Calculated properties

bare Mo(110), band of the rock of CH2 bonded to two Mo and N (mixed with the twist of CH2 bonded to two Mo and N; one mode per cell) at the reacting site after the step NMe2* → MeN=CH2* + H* (earlier: NMe2 is adsorbed alone), 1.1 nm² cell / DFT (PBEsol) (remark: such values missed their lab check in r2SCAN+rVV10; the product may have lower forms) / harmonic wavenumber: 610 cm-1
Al(CH3CH(CH2)CH3)3 adsorbed on Al-terminated RuAl(100) precovered with 2.5 (Cp) per nm², A = 1.61 nm² / RPBE//rev-vdW-DF2 (remark: the same calculation in rev-vdW-DF2 missed its lab check on clean surfaces) / adsorption energy (negative if bound): 0.64 eV
Ta(CH3)3Cl2···CH3CH2OH precursor complex on the gas-phase protolysis pathway to Ta(CH3CH2O)(CH3)2Cl2 + CH4, spin multiplicity 1 / PW6B95-D3(BJ)//ωB97X-D3(BJ) (remark: not checked against measurements) / enthalpy at 298 K relative to the separated reactants: -31.3 kJ/mol
surface step Ru(chd)(CO)3* → Ru(CO)3* + chd* on the Ru(10-15) surface, chd: 1,3-cyclohexadiene / optB88-vdW//rev-vdW-DF2 (remark: this method puts whole depositions too far uphill) / reaction energy (each species adsorbed separately): -1.31 eV
aqueous [Zr(C8H4O4)(OH)2(H2O)3] complex, capped octahedral, singlet, ligand bound by 2 carboxyl O; ligand, in any protonation state: phthalate / ωB97M-V/SMD//B3LYP-D4 with no outer waters / lowest Wiberg bond order from Zr to the ligand's carboxyl O: 0.42 / highest Wiberg bond order from Zr to the ligand's carboxyl O: 0.49 / lowest Wiberg bond order from Zr to hydroxide: 0.85 / highest Wiberg bond order from Zr to hydroxide: 0.86 / lowest Wiberg bond order from Zr to water: 0.31 / highest Wiberg bond order from Zr to water: 0.32
the reaction HCOOH* → HCOO* + H* on Pt(111) / optB88-vdW//rev-vdW-DF2 (remark: the same calculation in rev-vdW-DF2 missed its lab check) / activation barrier from the adsorbed reactant: 0.52 eV / energy of the transition state relative to the gas-phase reactant: -0.12 eV
reaction SiH3Cl* → SiH3* + Cl* on Si-terminated CoSi2(111) precovered with 2.7 Me-amd per nm², 1.49 nm² cell, Me-amd: N,N'-dimethylacetamidinate / r2SCAN+rVV10//rev-vdW-DF2 (remark: the same calculation in rev-vdW-DF2 missed its lab check on clean surfaces' barriers; the layer has a lower arrangement that the search missed; the saddle is mainly another motion than the bond's breaking) / activation barrier from the adsorbed reactant: 0.81 eV
amorphous Ga-Zn mixed oxide with a molar Ga-to-Zn ratio of 2:1, Ga atom (bonded to 4 O; 3.49 Å from the defect) at an O vacancy holding one H (charge +1; as H on metal; the missing O was bonded to 3 Ga; nearest metals Ga at 1.8 Å, Ga at 1.9 Å, Ga at 2.8 Å, Ga at 3.5 Å and Ga at 3.7 Å) / DFT (r2SCAN) (remark: such values missed their lab check; a learned potential made the glass; includes a lasting rearrangement of the glass) / quadrupole coupling C_Q of ⁷¹Ga: -23.3 MHz / field-gradient asymmetry η: 0.62
amorphous 1:4:1 indium-gallium-zinc oxide, H atom (of a hydroxyl; nearest O at 0.973 and 1.93 Å; its O has Ga at 1.92 Å (which has 5 O), Ga at 1.92 Å (5 O)) at an O vacancy holding two H (charge +2; as one H on metal and a hydroxyl; the missing O was bonded to 2 Ga and 1 Zn; nearest metals Ga at 1.8 Å, Ga at 1.9 Å, Zn at 2.6 Å, Ga at 2.9 Å and Ga at 3.7 Å) / HSE06 on r2SCAN geometries (remark: such values missed their lab check, which had only other elements; a learned potential made the glass) / quadrupole coupling C_Q of ²H: 0.263 MHz / field-gradient asymmetry η: 0.07
gas-phase reaction Rh(acac)(cod) + SiH2Cl2 → Rh(SiH2Cl)(acac)(cod)Cl, acac: acetylacetonate, cod: 1,5-cyclooctadiene / ωB97M-V//ωB97X-D3(BJ) (remark: this method missed its lab check on transition metals' reaction enthalpies; a species has a lower, rearranged form) / reaction enthalpy at 298 K: 25.6 kJ/mol / Gibbs energy of reaction at 100 °C and 1 bar: 96.4 kJ/mol / Gibbs energy of reaction at 200 °C and 1 bar: 115.6 kJ/mol / Gibbs energy of reaction at 300 °C and 1 bar: 134.6 kJ/mol / Gibbs energy of reaction at 400 °C and 1 bar: 153.5 kJ/mol
LiF(100), ligand transfer F* + SiHCl(CH3)2 → Cl* + SiHF(CH3)2, which hands Cl to a top Li atom (originally bonded to 5 F), 1.18 nm² cell / RPBE//r2SCAN+rVV10 (remark: not checked against measurements) / adsorption energy before reaction (negative if bound): 0.22 eV / reaction energy (from the separated reactants to the adsorbed products, before desorption): 1.07 eV / reaction energy (from the separated reactants to the separated products, in the surface's lowest form found): 0.12 eV
BN [F-43m], O on N's site next to a vacancy of N, charge +1, spin 1/2, about Cs symmetry, nucleus: B with 3 N at 1.51 to 1.52 Å, 2.49 Å from the atom with the most spin, mean of 2 alike / r2SCAN on HSE06 geometries (remark: this charge is never the stable one) / quadrupole coupling eQVzz/h of ¹¹B: 2.62 MHz / net spin on the atom (in its Voronoi cell): 0.110 electrons